First-principles data

| formula | case | method | remark | harmonic wavenumber [cm⁻¹] |
|---|---|---|---|---|
| amorphous SiO2 with 4.1 OH per nm² | band of the rock of CH3 bonded to C (mixed with the N-C stretch of CH2 bonded to C and N; C-C stretch of CH3 bonded to C; the 3rd highest in wavenumber of 4 such; one mode per cell) at the reacting site after the step O-H* + Hf(NEtMe)4 → O-Hf(NEtMe)3* + HNEtMe, 1.5 nm² cell | rev-vdW-DF2 | such values missed their lab check in r2SCAN+rVV10; one small patch, and a learned potential made the glass; the product may have lower forms | 871 |